Computed values

hybrid DFT (HSE06) predicts that Br$_{4}$FeHg [#112] has a sizes of the largest moments within atomic spheres (Fe) of 3.56 μB.
hybrid DFT (HSE06) gives CeTeSe [Immm] a sizes of the largest moments within atomic spheres (Ce) of 0.99 μB.
hybrid DFT (HSE06) gives AlCsF$_{6}$V [#74] a sizes of the largest moments within atomic spheres (V) of 2.27 μB.
hybrid DFT (HSE06) gives Ba$_{3}$O$_{9}$Re$_{2}$Sr [#176] a sizes of the largest moments within atomic spheres (Re) of 0.39 μB.
hybrid DFT (HSE06) predicts that AsCoKO$_{4}$ [#148] has a sizes of the largest moments within atomic spheres (Co) of 2.63 μB.
hybrid DFT (HSE06) predicts that Zr3VF15 [R-3c] has a sizes of the largest moments within atomic spheres (V) of 1.57 μB.
hybrid DFT (HSE06) gives MgFe11O18 [P1] a sizes of the largest moments within atomic spheres (Fe) of 3.95 μB and a sizes of the largest moments within atomic spheres (O) of 0.14 μB.
hybrid DFT (HSE06) gives Br$_{4}$Ga$_{2}$I$_{4}$Mn [#12] a sizes of the largest moments within atomic spheres (Mn) of 4.56 μB.
hybrid DFT (HSE06) gives B$_{2}$F$_{8}$Fe [#12] a sizes of the largest moments within atomic spheres (Fe) of 3.49 μB.
hybrid DFT (HSE06) gives Cs$_{2}$F$_{5}$FeKO [#107] a sizes of the largest moments within atomic spheres (Fe) of 3.13 μB and a sizes of the largest moments within atomic spheres (O) of 0.10 μB.
hybrid DFT (HSE06) predicts that Co3U2O8 [Pnnm] has a sizes of the largest moments within atomic spheres (Co) of 2.58 μB and a sizes of the largest moments within atomic spheres (U) of 0.87 μB.
hybrid DFT (HSE06) predicts that AgGe$_{2}$HfO$_{7}$ [#5] has a sizes of the largest moments within atomic spheres (Ag) of 0.54 μB.
hybrid DFT (HSE06) gives K$_{2}$NiO$_{6}$P$_{2}$ [#166] a sizes of the largest moments within atomic spheres (Ni) of 1.77 μB.
hybrid DFT (HSE06) predicts that F$_{6}$KNaRh [#149] has a sizes of the largest moments within atomic spheres (Rh) of 0.64 μB.
hybrid DFT (HSE06) predicts that CuNi$_{5}$Se$_{8}$ [#216] has a sizes of the largest moments within atomic spheres (Ni) of 1.22 μB, a sizes of the largest moments within atomic spheres (Se) of 0.14 μB and a sizes of the largest moments within atomic spheres (Cu) of 0.14 μB.
hybrid DFT (HSE06) gives Ba$_{3}$O$_{6}$Sb [#14] a sizes of the largest moments within atomic spheres (O) of 0.25 μB.
hybrid DFT (HSE06) predicts that Br$_{8}$KMn$_{2}$Pd [#2] has a sizes of the largest moments within atomic spheres (Mn) of 4.36 μB, a sizes of the largest moments within atomic spheres (Pd) of 0.50 μB and a sizes of the largest moments within atomic spheres (Br) of 0.11 μB.
hybrid DFT (HSE06) gives Ag$_{3}$Cl$_{2}$F$_{6}$Ge [#12] a sizes of the largest moments within atomic spheres (Ag) of 0.38 μB and a sizes of the largest moments within atomic spheres (Cl) of 0.13 μB.
hybrid DFT (HSE06) predicts that Nb$_{2}$S$_{3}$Te [#6] has a sizes of the largest moments within atomic spheres (Nb) of 0.52 μB.
hybrid DFT (HSE06) predicts that BaN$_{4}$Na$_{3}$O$_{12}$ [#155] has a sizes of the largest moments within atomic spheres (N) of 0.11 μB.
hybrid DFT (HSE06) gives MgO$_{6}$Pt$_{2}$ [#162] a sizes of the largest moments within atomic spheres (O) of 0.24 μB and a sizes of the largest moments within atomic spheres (Pt) of 0.22 μB.
hybrid DFT (HSE06) gives C$_{20}$H$_{14}$CuN$_{10}$O$_{14}$S$_{4}$ [#2] a sizes of the largest moments within atomic spheres (Cu) of 0.75 μB.
hybrid DFT (HSE06) predicts that NaO$_{4}$Rh$_{2}$ [#62] has a sizes of the largest moments within atomic spheres (Rh) of 0.29 μB and a sizes of the largest moments within atomic spheres (O) of 0.27 μB.
hybrid DFT (HSE06) gives Br$_{6}$MnRb$_{2}$ [#225] a sizes of the largest moments within atomic spheres (Mn) of 3.56 μB.
hybrid DFT (HSE06) predicts that Ca$_{2}$MnO$_{6}$Ta [#11] has a sizes of the largest moments within atomic spheres (Mn) of 3.37 μB.
hybrid DFT (HSE06) gives Mn$_{2}$O$_{8}$Pd$_{3}$ [#12] a sizes of the largest moments within atomic spheres (Mn) of 4.04 μB.
hybrid DFT (HSE06) predicts that Cl$_{4}$InMnRb [#11] has a sizes of the largest moments within atomic spheres (Mn) of 4.30 μB.
hybrid DFT (HSE06) gives BNa$_{3}$O$_{7}$PV [#11] a sizes of the largest moments within atomic spheres (V) of 1.52 μB.
hybrid DFT (HSE06) predicts that MoH2Br6 [P-1] has a sizes of the largest moments within atomic spheres (Mo) of 2.08 μB and a sizes of the largest moments within atomic spheres (Br) of 0.27 μB.
hybrid DFT (HSE06) gives NiSe$_{4}$Zr$_{2}$ [#12] a sizes of the largest moments within atomic spheres (Ni) of 0.98 μB.
hybrid DFT (HSE06) predicts that Cu2Ti3Nb(PO4)6 [R3] has a sizes of the largest moments within atomic spheres (Ti) of 0.69 μB.
hybrid DFT (HSE06) gives BaCs$_{3}$F$_{9}$Mn$_{2}$ [#164] a sizes of the largest moments within atomic spheres (Mn) of 4.26 μB.